Q: What does r2SCAN molecular dynamics give for the recoil ejection of GeBr from the surface of initially clean Ge(100)-p(2×2) (asymmetric dimers) with 1.6 Br/nm² added (kick along the outward normal to the group GeBr as a whole, which has 3 Ge-Ge bonds to the surface and whose Ge lies 2.18 Å below the highest atom, 1.28 nm² cell at 0 K) (remark: not checked against measurements)?
A: The outward translational energy of desorbed GeBr (estimated, 6.775 eV recoil) is 0.02 eV.

Task: estimate the LAK on r2SCAN geometries result for a Ga atom (bonded to 4 O; 3.27 Å from the defect) at an O vacancy holding two H (charge 0; as two H on metals; the missing O was bonded to 1 In and 2 Ga; nearest metals In at 1.9 Å, Ga at 2.0 Å, Ga at 2.5 Å, Ga at 3.2 Å and Ga at 3.6 Å) in amorphous In-Ga-Zn-O (In:Ga:Zn = 2:3:1) (remark: such values missed their lab check; a learned potential made the glass; includes a lasting rearrangement of the glass).
Answer: quadrupole interaction constant C_Q of the ⁷¹Ga nucleus 20.5 MHz

Task: estimate the RPBE//r2SCAN+rVV10 result for the reaction Br(g) → Br(surface) on initially clean Mo(100) after adsorption of 7.6 Br atoms per nm² (0.79 nm² cell) (remark: r2SCAN+rVV10 missed its lab check; r2SCAN+rVV10's magnetism here may be an artefact).
Answer: mean differential reaction energy over the range from zero to this coverage -3.35 eV

Q: What does PBEsol ΔSCF on r2SCAN+rVV10 geometries give for an N atom (in C12H29N3Ta; bonded to 2 C and Ta; one of 2 alike) of the adsorbed product of the step O-H* + Ta(NtBu)(NEt2)3 → O-Ta(NtBu)(NEt2)2* + HNEt2 on hydroxylated α-Al2O3(0001) surface with 15.3 bridging OH groups per nm² (coverage 0.73 per nm²) (remark: not checked against measurements; the product may have lower forms)?
A: The ΔBE N 1s (ref. N bonded to 2 C and Ta in gaseous Ta(NtBu)(NEt2)3) is -1.39 eV.

Q: What does r2SCAN ΔSCF on HSE06 geometries give for a Si atom (bonded to 1 F at 1.61 Å and 3 Si at 2.34 to 2.40 Å; bonded to the added F; 0.7 Å into the Si from the interface) at a Si dangling bond (backed by three Si) with added F (charge 0; 0.1 Å into the amorphous HfO2 from the interface) in a stack of HfO2 layer on the (001) surface of silicon (remark: atoms' shifts narrowly missed their lab check; one small model of the interface; the frozen core made Si's shifts 12% too large in test molecules)?
A: The defect-induced shift in the Si 2p binding energy of the same atom is 1.08 eV.

Task: estimate the PBEsol on HSE06 geometries result for S on Si's site next to interstitial N in diamond cubic Si [Fd-3m] (charge 0, spin 1/2, about Cs symmetry, nucleus: Si with 1 S at 2.30 Å and 3 Si at 2.34 to 2.35 Å, 3.9 Å from the atom with the most spin) (remark: the cell is far too small for this state).
Answer: net spin within the atom's Voronoi cell 0.056 electrons

Q: What does rev-vdW-DF2 give for an ordered monolayer of the phosphonic acid C6H7O3P (R-PO(OH)2 → RPO3* + H2, R = phenyl) on (111) face of bare gold (3.92 molecules per nm², 2 per cell) (remark: not checked against measurements; without the herringbone reconstruction)?
A: The reaction energy per molecule relative to the uncoated surface and gas-phase molecules (negative = favorable) is 0.87 eV, the ΔE_rxn per unit area (vs uncoated surface + gas, negative if exothermic) is 3.4 eV/nm² and the surface work function prior to functionalisation is 5.49 eV.

Q: What does rev-vdW-DF2 give for SiH3* on NbSi2(10-12) (Si-terminated) with 16.9 Nb per nm² pre-adsorbed (1.53 nm² cell) (remark: the surface itself rearranges; the layer rearranges into a lower form than its reference; an adsorbed state may be short-lived; the layer is metastable)?
A: The d_min(Si–Nb), adsorbate Si to surface Nb is 2.60 Å, the d_min(H–Nb), adsorbate H to surface Nb is 1.97 Å and the longest Si–H bond in the adsorbed species is 1.76 Å.